| Crystal | Case | Theory | Remark | ΔH_rxn(298 K) [eV] |
|---|---|---|---|---|
| the reaction 1/2 [RhCl(CO)2]2(g) + HCHO(g) → Rh(s) + 3 CO(g) + 1/2 H2(g) + HCl(g) | - | ωB97M(2) with measured sublimation enthalpies | the same calculation in ωB97M-V missed its lab check | 1.09 |
| reaction Ru(Me-amd)2(CO)2(g) + 2 H2O(g) → Ru(s) + 2 CH3NC(CH3)NCH2(g) + 2 CO2(g) + 3 H2(g) | Me-amd: N,N'-dimethylacetamidinate | CCSD(T) with measured sublimation enthalpies | - | 2.78 |
| the reaction Mo(N(CH3)2)4(g) + 7/4 CH3OH(g) → Mo(s) + HN(CH3)2(g) + 7/4 CO(g) + 3/2 N2(g) + 6 CH4(g) | - | CCSD(T) with measured sublimation enthalpies | - | -4.56 |